Computed values

Calculations on tetragonal GaLaSi in I41md, No. 109 with r2SCAN yield a σ_abs/V for a small spherical nanoparticle in water at λ = 400–700 nm of 15 μm²/μm³ and a σ_abs/V for a small spherical nanoparticle in water at λ = 700–1350 nm of 5.6 μm²/μm³. Calculations on monoclinic AsGePt6Sr2 in C2/m, No. 12 with r2SCAN yield a σ_abs/V for a small spherical nanoparticle in water at λ = 400–700 nm of 17 μm²/μm³ and a σ_abs/V for a small spherical nanoparticle in water at λ = 700–1350 nm of 5.8 μm²/μm³. Calculations on TiPtZnAl in F-43m with r2SCAN yield a σ_abs/V for a small spherical nanoparticle in water at λ = 400–700 nm of 13 μm²/μm³ and a σ_abs/V for a small spherical nanoparticle in water at λ = 700–1350 nm of 3.9 μm²/μm³. Calculations on trigonal CSnTiV in P-3m1, No. 164 with r2SCAN yield a σ_abs/V for a small spherical nanoparticle in water at λ = 400–700 nm of 13 μm²/μm³ and a σ_abs/V for a small spherical nanoparticle in water at λ = 700–1350 nm of 5.8 μm²/μm³.